Computed values

- LuLiSTe [P3m1, No. 156]: DFT (r2SCAN) calculated smallest direct gap 3.018 eV
- PbCdTl2Br6 [R3, No. 146], in the unit cell of Tl2SrPbBr6: DD-PBE0 calculated band gap 3.74 eV
- ZnHgBe2Te4 [Pmm2, No. 25]: DFT (r2SCAN) volume 27.0 Å³ per atom
- GeInSbSe [P3m1, No. 156], in the unit cell of GeGaSbSe: HSE06+D3(BJ) calculated band gap 0.22 eV
- W2V5Ti [I4/mmm, No. 139]: DFT (PBEsol) lowest optical phonon at the zone centre (negative if imaginary) 138.5 cm⁻¹, resistivity from phonons at 300 K (in the basal plane) 20.49 μΩ cm, resistivity from phonons at 300 K (along c) 20.02 μΩ cm, electron-phonon coupling constant λ 0.915, electrons' mean free path at 300 K 2.587 nm
- BeRb2O2 [I4/mmm, No. 139]: HSEsol volume 20.3 Å³ per atom
- Ga2BNP2 [Cm, No. 8]: optPBE-vdW volume 14.6 Å³ per atom
- RuRh5 [P4/mmm, No. 123]: DFT-LDA calculated band gap 0.00 eV
- Cu4PtTa [F-43m, No. 216]: TM density of states within about 0.2 eV of the Fermi level 0.539 states/eV per atom
- BaSr3S4 [P4/mmm, No. 123]: PBEsol+D3 volume 27.7 Å³ per atom
- AlVC2 [P3m1, No. 156]: DFT (r2SCAN) resistivity times mean free path, ρλ (in the basal plane) 19.75 10⁻¹⁶ Ω m², resistivity times mean free path, ρλ (along c) 20.95 10⁻¹⁶ Ω m²
- Cu3TaS4 (copper tantalum sulfide) [P-43m, No. 215]: DFT (r2SCAN) energy of formation -0.67 eV per atom
- AlPd2La [R-3m, No. 166]: hybrid DFT (HSE06) volume 20.9 Å³ per atom
- TiZrS4 [P-1, No. 2]: B3PW91 (remark: doubtful: it includes the strain energy of another functional's geometry) energy of mixing from TiS2 and ZrS2 in the P21/c structure 17.20 meV/atom
- Ti3Zr3C4 [C2, No. 5], in the unit cell of Zr3Mo3C4: DFT (PBEsol) resistivity at 300 K 65.2 μΩ cm
- wurtzite cadmium oxide [P63mc, No. 186], ε_biax = +3% in the (10-10) plane: DFT-LDA lowest optical phonon at the zone centre (negative if imaginary) 46.37 cm⁻¹